DFT results

Task: estimate the r²SCAN result for In_W in Si2W (I4/mmm) (rich limits from the elemental reference phases or the onset of spontaneous vacancy formation, neglecting secondary compound phases) (remark: not checked against measurements; may not be converged with the cell's size).
Answer: solution energy of In under W-rich conditions, relative to bulk In 5.53 eV and solution energy of In under Si-rich conditions, relative to bulk In 4.60 eV

Task: estimate the r2SCAN+rVV10 on r2SCAN geometries result for an extra Cd atom in amorphous SiO2 (charge +2, Fermi level at mid-gap, mean over cells' lowest sites) (remark: not checked against measurements; a learned potential made the glass).
Answer: solution energy relative to bulk Cd 2.81 eV and solution energy relative to a free Cd atom 1.48 eV

Q: What does PBEsol on rescaled r2SCAN geometries give for O_i in Pd2Si (P-62m) (minimum-energy position, for H2O decomposing to dissolved O and free H2) (remark: not checked against measurements)?
A: The heat of solution without zero-point correction is 2.51 eV and the energy of dissolution (r2SCAN ZPVE included) is 2.27 eV.

Q: What does r2SCAN+rVV10 on r2SCAN geometries give for an extra Sn atom in fluorosilicate glass (SiOF) with 7% F (in the 0 charge state, mean over the most stable site of each cell) (remark: not checked against measurements; the glass is a bond-switching model)?
A: The solution energy relative to bulk Sn is 2.54 eV and the solution energy relative to a free Sn atom is -0.84 eV.

Q: What does r2SCAN+rVV10 give for one CH4 molecule in amorphous SiO2 network averaging 1/6 OH group per Si atom (model stoichiometry Si36O75H6) (most stable site in a single supercell, center 3.14 Å from the nearest unperturbed host atom, shortest guest–host distance d(H–O) = 2.69 Å) (remark: not checked against measurements; the glass is a bond-switching model)?
A: The solution energy E_sol (gas-phase reference, negative = bound) is -0.31 eV and the solution-energy zero-point correction ΔE_ZPE is 0.04 eV.

Q: What does RPBE on r2SCAN geometries give for Cu_i in Ti (P63/mmc) (remark: not checked against measurements; it pushes an atom of Ti off its site)?
A: The solution energy of Cu relative to bulk Cu is 2.05 eV.

Q: What does PBEsol on r2SCAN geometries give for an extra Sb atom in amorphous SiO2 (charge 0, mean over cells' lowest sites) (remark: not checked against measurements; a learned potential made the glass)?
A: The solution energy relative to bulk Sb is 2.94 eV and the solution energy relative to a free Sb atom is -0.16 eV.

Task: estimate the r²SCAN result for an interstitial La atom in sp²-bonded a-BN (q = +1, EF = Eg/2 above the VBM, average of the lowest-energy sites of all cells) (remark: not checked against measurements; the glass is a bond-switching model; the glass settled further in some cells).
Answer: solution energy relative to bulk La -3.19 eV and solution energy relative to a free La atom -7.12 eV

Q: What does optB86b-vdW on r2SCAN geometries give for La_Si in Si2Ti (Fddd) (rich limits from the elemental reference phases or the onset of spontaneous vacancy formation, neglecting secondary compound phases) (remark: not checked against measurements; may not be converged with the cell's size)?
A: The solution energy of La under Ti-rich conditions, relative to bulk La is 2.11 eV and the solution energy of La under Si-rich conditions, relative to bulk La is 2.94 eV.

Q: What does PBEsol on rescaled r2SCAN geometries give for F_i in Al3Ti (I4/mmm) (energetically preferred site, F with 2 Al and 1 Ti neighbors, HF as the F source, H2 released) (remark: not checked against measurements)?
A: The heat of solution without zero-point correction is 1.50 eV and the energy of dissolution (r2SCAN ZPVE included) is 1.45 eV.

Task: estimate the PBE0-D3(BJ) on r2SCAN+rVV10 geometries result for one CO molecule in a-C:H (36 at.% H, C96H54) (most stable site in a single supercell, center 2.08 Å from the nearest unperturbed host atom, shortest guest–host distance d(C–H) = 2.25 Å) (remark: not checked against measurements; the glass is a bond-switching model; for the intact gas, which may also react with the glass).
Answer: solution energy E_sol (gas-phase reference, negative = bound) 0.20 eV

Task: estimate the r²SCAN result for Co_Ta in Ta (P42/mnm) (energetically preferred site among the inequivalent ones) (remark: not checked against measurements).
Answer: solution energy of Co relative to bulk Co -0.06 eV

Q: What does r²SCAN give for Ru_Al in AlNi (Pm-3m) (rich limits from the elemental reference phases or the onset of spontaneous vacancy formation, neglecting secondary compound phases) (remark: not checked against measurements)?
A: The solution energy of Ru under Ni-rich conditions, relative to bulk Ru is 0.89 eV and the solution energy of Ru under Al-rich conditions, relative to bulk Ru is 1.94 eV.

Task: estimate the r2SCAN+rVV10 on rescaled r2SCAN geometries result for interstitial F in Cu (Fm-3m) (most stable site, F taken from F2 gas) (remark: not checked against measurements).
Answer: heat of solution without zero-point correction 0.25 eV and energy of dissolution (r2SCAN ZPVE included) 0.27 eV

Task: estimate the r²SCAN result for B trapped at a vacancy of Ti in AlCTi2 (P63/mmc) (relative to the defect-free crystal, B adjacent to 3 C, B2H6 as B source and H2 as by-product, pure Ti as reservoir for the removed Ti) (remark: not checked against measurements).
Answer: heat of solution without zero-point correction 4.14 eV and heat of solution with zero-point correction 3.81 eV

Q: What does r²SCAN give for an extra Ag atom in amorphous Ti42C17N41 (relaxed from the largest voids, mean over sites) (remark: not checked against measurements; a learned potential made the glass; the glass settled further at some sites)?
A: The solution energy relative to bulk Ag is 1.47 eV.

Task: estimate the r²SCAN result for Pt_i in NTi2 (P42/mnm) (remark: not checked against measurements).
Answer: solution energy of Pt relative to bulk Pt 3.60 eV

Task: estimate the PBE0-D3(BJ) on r2SCAN+rVV10 geometries result for one NH3 molecule in SiO2 (amorphous) (most stable site in a single supercell, center 2.29 Å from the nearest unperturbed host atom, shortest guest–host distance d(H–O) = 1.88 Å) (remark: not checked against measurements; a learned potential made the glass).
Answer: solution energy E_sol (gas-phase reference, negative = bound) -0.50 eV

Q: What does optB86b-vdW on r2SCAN geometries give for Mo_Ni in NiSi (Pnma) (rich limits from the elemental reference phases or the onset of spontaneous vacancy formation, neglecting secondary compound phases) (remark: not checked against measurements)?
A: The solution energy of Mo under Ni-rich conditions, relative to bulk Mo is 1.45 eV and the solution energy of Mo under Si-rich conditions, relative to bulk Mo is 0.46 eV.

Q: What does r2SCAN on r2SCAN+rVV10 geometries give for one H2O molecule in amorphous SiOₓ with x = 1.5 (modelled as Si44O66) (at one cell's lowest site, centred 2.61 Å from the nearest atom of the undisturbed glass, closest contact H to O 1.98 Å) (remark: not checked against measurements; the glass is a bond-switching model)?
A: The solution energy E_sol (gas-phase reference, negative = bound) is -0.45 eV.

Task: estimate the RPBE on r2SCAN geometries result for an extra Bi atom in amorphous Ta36Si14N50 (relaxed from the largest voids, mean over sites) (remark: not checked against measurements; a learned potential made the glass; the glass settled further at some sites).
Answer: solution energy relative to bulk Bi 2.46 eV

Task: estimate the r2SCAN+rVV10 on rescaled r2SCAN geometries result for H trapped at a vacancy of Hf in HfN (Fm-3m) (H next to 1 N, including the vacancy's formation, H taken from H2 gas, removed Hf referred to the pure element) (remark: not checked against measurements).
Answer: heat of solution without zero-point correction 2.69 eV and energy of dissolution (r2SCAN ZPVE included) 2.84 eV

Task: estimate the r2SCAN+rVV10 on rescaled r2SCAN geometries result for B trapped at a vacancy of Rh in RhAl (Pm-3m) (B next to 8 Al and 6 Rh, including the vacancy's formation, B taken from α-rhombohedral B, removed Rh referred to the pure element) (remark: not checked against measurements).
Answer: heat of solution without zero-point correction 4.57 eV

Q: What does rev-vdW-DF2 on r2SCAN+rVV10 geometries give for one Xe atom in organosilicate glass (SiCOH) with 25% of its bridges as Si-CH2-Si (Si32C16O48H32 model) (most stable site in a single supercell, center 3.41 Å from the nearest unperturbed host atom, shortest guest–host distance d(Xe–H) = 3.42 Å) (remark: not checked against measurements; the glass is a bond-switching model)?
A: The solution energy E_sol (gas-phase reference, negative = bound) is -0.40 eV.